DFT results

## diamond cubic Si, Ni–In defect pair (Ni_i–In_Si), overall spin moment 1 μB when the defect charge is 0, 0 μB when it is -1, metastable arrangement when it is -1
DD-r2SCAN results
remark: such values missed their lab check
emission FWHM at 0 K for electron capture in charge state 0: 0.08 eV
PL FWHM (0 K, hole capture, initial charge -1): 0.09 eV

## diamond-cubic Ge (Fd-3m), C on Ge's site next to C on Ge's site, net spin 1 μB at charge -1 and 0 μB at charge -2
r²SCAN results
remark: the spin is unsure; the pair isn't bound at some charges; one charge would lose its carrier to a band; such values missed their lab check
PL FWHM (0 K, hole capture, initial charge -2): 0.08 eV

## wurtzite GaN (#186), Mg–Cd defect pair (Mg_Ga–Cd_Ga), spin state with total moment 1 μB for defect charge -1 and 0 μB for defect charge -2
DD-r2SCAN results
remark: the pair isn't bound at some charges; such values missed their lab check
emission FWHM at 0 K for electron capture in charge state -1: 0.40 eV
PL FWHM (0 K, hole capture, initial charge -2): 0.34 eV

## HfSiO4 (#141), Si-on-Hf antisite (Si_Hf), spin state with total moment 0 μB for defect charge 0 and 1 μB for defect charge -1
HSE results
remark: such values missed their lab check
PL FWHM (0 K, hole capture, initial charge -1): 0.53 eV

## monoclinic ZrO2, Tc dopant on a Zr site (Tc_Zr), spin state with total moment 3 μB for defect charge 0 and 2 μB for defect charge -1
HISS results
remark: such values missed their lab check
emission FWHM at 0 K for electron capture in charge state 0: 0.58 eV

## ZB GaAs, Rh dopant on a Ga site (Rh_Ga), spin state with total moment 0 μB for defect charge +2 and 1 μB for defect charge +1
r²SCAN results
remark: one charge would lose its carrier to a band; such values missed their lab check
emission FWHM at 0 K for electron capture in charge state +2: 0.11 eV

## wurtzite AlN (P63mc), W on Al's site, net spin 3 μB at charge 0 and 4 μB at charge -1
DD-r2SCAN results
remark: the spin is unsure; such values missed their lab check
emission FWHM at 0 K for electron capture in charge state 0: 0.41 eV
PL FWHM (0 K, hole capture, initial charge -1): 0.49 eV

## hexagonal La2O3 (P-3m1), Hf on La's site, net spin 1 μB at charge 0 and 0 μB at charge -1, in a metastable form at charge 0
r²SCAN results
remark: one charge is never the lowest (negative U); the host also self-traps holes; such values missed their lab check
PL FWHM (0 K, hole capture, initial charge -1): 0.42 eV

## β-Si3N4, H–Si defect pair (H_i–Si_N), 3-coordinate N site, mean N–Si bond length 1.73 Å, spin-only moments 0 μB (charge +2) and 1 μB (charge +1), charge +1 in a higher-lying local minimum
HSE results
remark: one charge is never the lowest (negative U); the pair isn't bound at some charges; such values missed their lab check
emission FWHM at 0 K for electron capture in charge state +2: 0.53 eV
PL FWHM (0 K, hole capture, initial charge +1): 0.64 eV

## monoclinic HfO2 (#14), H–In defect pair (H_i–In_Hf), overall spin moment 1 μB when the defect charge is -1, 0 μB when it is -2, metastable arrangement when it is -1
r²SCAN results
remark: one charge is never the lowest (negative U); the pair isn't bound at some charges; the host also self-traps holes; such values missed their lab check
PL FWHM (0 K, hole capture, initial charge -2): 0.51 eV

## rutile TiO2 (P42/mnm), Cu on Ti's site, net spin 1 μB at charge -2 and 0 μB at charge -3
DD-r2SCAN results
remark: a lower electronic state was found; depends on the cell's size; the host also self-traps holes; such values missed their lab check
PL FWHM (0 K, hole capture, initial charge -3): 0.46 eV

## C (Fd-3m), Se on C's site, net spin 1 μB at charge -1 and 0 μB at charge -2, in a metastable form at charge -1
DD-r2SCAN results
remark: such values missed their lab check
PL FWHM (0 K, hole capture, initial charge -2): 0.22 eV

## alpha-Al2O3, Te dopant on an O site (Te_O), spin state with total moment 0 μB for defect charge +4 and 1 μB for defect charge +3
HISS results
remark: it has rearranged away from the named sites; one charge is never the lowest (negative U); an unsure charge correction; such values missed their lab check
emission FWHM at 0 K for electron capture in charge state +4: 0.68 eV
PL FWHM (0 K, hole capture, initial charge +3): 0.68 eV

## zincblende GaP, Os dopant on a Ga site (Os_Ga), spin state with total moment 1 μB for defect charge 0 and 2 μB for defect charge -1
HSE results
remark: the spin is unsure; such values missed their lab check
emission FWHM at 0 K for electron capture in charge state 0: 0.14 eV
PL FWHM (0 K, hole capture, initial charge -1): 0.15 eV